Task: estimate the harmonic transition-state theory on r²SCAN+rVV10//rev-vdW-DF2 result for the elementary step HCOOH* → HCO* + OH* on Mo(321) at an Cl precoverage of 7.2 nm⁻² (periodic surface cell of 1.11 square nanometres) (remark: the same calculation in rev-vdW-DF2 missed its lab check on clean surfaces' barriers).
Answer: log10 of the reverse rate constant in s⁻¹ at 300 °C, per site at unit coverages -5.8

Q: What does harmonic transition-state theory on optB88-vdW//rev-vdW-DF2 give for the reaction Ru(C6H6)(chd)* → Ru(chd)* + C6H6* on Ru(10-11) (chd: 1,3-cyclohexadiene) (remark: the same calculation in rev-vdW-DF2 missed its lab check on barriers; an adsorbate's ring lies on the surface, and has nearly left its metal; the path may rise further; only an estimate, as no saddle converged; further bonds break past the saddle)?
A: The log10 of the reverse rate constant in s⁻¹ at 300 °C, per site at unit coverages is -20.0.

Q: What does harmonic transition-state theory on rev-vdW-DF2 give for Si<sub>3</sub>H<sub>8</sub>* → SiH<sub>3</sub>SiH<sub>2</sub>SiH<sub>2</sub>* + H* on Br-precovered, Si-terminated tetragonal MoSi<sub>2</sub>(112) (6.5 Br/nm²) (periodic surface cell of 1.24 square nanometres) (remark: this method missed its lab check on clean surfaces' barriers; the surface itself rearranges; the layer rearranges into a higher form than its reference, and a lower one may exist; the layer has a lower arrangement that the search missed)?
A: The log10 of the reverse rate constant in s⁻¹ at 300 °C, per site at unit coverages is 2.7.

Q: What does harmonic transition-state theory on RPBE//rev-vdW-DF2 give for the reaction Ni(iPr-amd)2* + H* → Ni(iPr-amd)* + HiPr-amd* on Al-terminated NiAl(100) (HiPr-amd: N,N'-diisopropylacetamidine, iPr-amd: N,N'-diisopropylacetamidinate) (remark: the path may rise further; only an estimate, as no saddle converged)?
A: The log10 of the reverse rate constant in s⁻¹ at 300 °C, per site at unit coverages is -28.4.

Q: What does harmonic transition-state theory on RPBE//rev-vdW-DF2 give for CH<sub>2</sub>C(CH)NH<sub>2</sub>* → CH<sub>2</sub>C(CH)NH* + H*, Al/Cu-terminated θ-CuAl<sub>2</sub>(101) (remark: a pose that displaces a surface atom is lower)?
A: The log10 of the reverse rate constant in s⁻¹ at 300 °C, per site at unit coverages is 2.0.

Task: estimate the harmonic transition-state theory on RPBE//rev-vdW-DF2 result for the dissociation of adsorbed H<sub>2</sub>O<sub>2</sub> into 2 adsorbed OH on Ir(111) with 7.8 preadsorbed CO per nm² (periodic surface cell of 1.03 square nanometres) (remark: the layer rearranges into a higher form than its reference, and a lower one may exist).
Answer: log10 of the reverse rate constant in s⁻¹ at 300 °C, per site at unit coverages -5.1

Task: estimate the harmonic transition-state theory on r²SCAN+rVV10//rev-vdW-DF2 result for H<sub>2</sub>(ads) → 2 H(ads) on acac-covered Rh(211) (2.2 ligands nm⁻²) (1.78 nm² cell, acac: acetylacetonate) (remark: the same calculation in rev-vdW-DF2 missed its lab check on clean surfaces' barriers; the slab's lower magnetic state isn't used).
Answer: log10 of the reverse rate constant in s⁻¹ at 300 °C, per site at unit coverages 6.9 and log10 of the reactive sticking coefficient at 300 °C, neglecting site blocking by the layer 0.0